DFT results

formula; space group; functional; enthalpy of formation [eV atom⁻¹]
Al2SiCN2; P63mc; r2SCANh; -1.2
Mo2Cl7; Cmm2; r2SCAN+U+rVV10; -1.1